DFT results

[r²SCAN with HSE06 band edges] TiAl deposited on AlAs(001) (remark: this method failed a lab check: a barrier's change between two contacts on one III–V crystal; this method failed a lab check: a barrier's change between two nitrides or other such compounds on Si or Ge): n-type Schottky barrier = 0.571 eV, p-type Schottky barrier = 1.42 eV
[r²SCAN+rVV10 with HSE06 band edges] Pm-3m LaPd3(111) on P63/mmc LiNbO2(0001) (remark: this method failed a lab check: a barrier's change between two metals on one substrate): n-type Schottky barrier = 2.10 eV, p-type Schottky barrier = 0.259 eV